Calculated properties

PBEsol gives a neutral S vacancy (6-fold site) in Ca6HfS8 (space group Fm-3m) (30-atom cell, from the pure elements) a formation energy of 4.8 eV. MACE-MPA-0 (machine-learned potential) gives the point defect Mg(i)⁰ in cubic Mg7Sc (space group Fm-3m, cubic) (64-atom simulation cell, Sc-rich chemical potentials) a formation energy of 1.6 eV. PBEsol gives the point defect V(Sr)⁰ in cubic Sr2Ir2O7 (space group Fd-3m, cubic) (pure-element reservoirs, 44-atom supercell) (remark: doubtful) a formation energy of 7.8 eV. HSE06 predicts that the point defect V(Ag)⁰ (site 4 of 4) in triclinic Ag7In3 (space group P-1, triclinic) (30-atom simulation cell, In-rich chemical potentials) (remark: doubtful: it includes the strain energy of another functional's geometry) has a formation energy of 0.5 eV. PET-OMat-S (machine-learned potential) predicts that a neutral Ga vacancy in VMnGa (space group I4mm) (27-atom cell, from the pure elements) has a formation energy of 2.2 eV. PBEsol gives the point defect Bi(P)⁰ in trigonal CaMg2PBi (space group P3m1, trigonal) (pure-element reservoirs, 45-atom supercell) a formation energy of 0.9 eV. HSE06 predicts that a neutral Ir-on-Y antisite in YScIrNi (space group F-43m) (32-atom cell, from the pure elements) (remark: doubtful: it includes the strain energy of another functional's geometry) has a formation energy of 2.0 eV. HSE06 gives the point defect In(Al)⁰ (site 4 of 4) in rhombohedral InAl4P4Sb (space group R3m, rhombohedral) (pure-element reservoirs, 40-atom supercell) (remark: doubtful: it includes the strain energy of another functional's geometry) a formation energy of 0.7 eV. r²SCAN predicts that the point defect V(Al)⁰ (site 2 of 6) in orthorhombic Ti3TaPt2Al6 (space group Imm2, orthorhombic) (pure-element reservoirs, 24-atom supercell) has a formation energy of 2.3 eV. PBEsol predicts that a neutral Cu-on-Au antisite in Pt2Au2Cu3 (space group P-1) (28-atom cell, from the pure elements) has a formation energy of -0.2 eV. r²SCAN gives a neutral Ir interstitial in Ir2Al3 (space group P-3m1) (45-atom cell, Al-rich) a formation energy of -0.2 eV. r²SCAN+rVV10 gives the point defect Mn(i)⁰ in monoclinic Mn2Cl2BrI (space group Cm, monoclinic) (pure-element reservoirs, 24-atom supercell) a formation energy of 2.7 eV.